Computed values

MACE-MPA-0 (machine-learned potential) run on BiSbSeTe₂, two-dimensional crystal finished: lowest optical phonon frequency at Γ (imaginary shown as negative) = 43.38 cm-1
r²SCAN run on cubic Laves phase Al₂La (space group Fd-3m, no. 227) finished: lowest optical phonon frequency at Γ (imaginary shown as negative) = 107.8 cm-1
PW91 run on zinc-blende GaP (space group F-43m), -1% biaxial strain in the (110) plane finished: lowest optical phonon frequency at Γ (imaginary shown as negative) = 356.9 cm-1
PBE+D3 run on LiAgClBr (space group P4/mmm), +2.4% biaxial strain in the (100) plane, other dimensions held finished: lowest optical phonon frequency at Γ (imaginary shown as negative) = -139.6 cm-1
PET-OMat-S (machine-learned potential) run on Ni₃PtGe₄ (space group Pm, no. 6) finished: lowest optical phonon frequency at Γ (imaginary shown as negative) = 78.89 cm-1
PET-OMAD-S (machine-learned potential) run on InAl4Sb5 (space group R3m) finished: lowest optical phonon frequency at Γ (imaginary shown as negative) = 30.14 cm-1
GFN1-xTB (tight binding) run on ordered W₀.₂₅Mo₀.₇₅S₂ (space group P-6m2, no. 187) (remark: doubtful: it relaxed to a cell whose proportions differ from the given one's by over 8%) finished: lowest optical phonon frequency at Γ (imaginary shown as negative) = 13.83 cm-1
MACE-MPA-0 (machine-learned potential) run on ordered In₀.₅Ga₀.₅Sb (space group P3m1, no. 156) finished: lowest optical phonon frequency at Γ (imaginary shown as negative) = 32.58 cm-1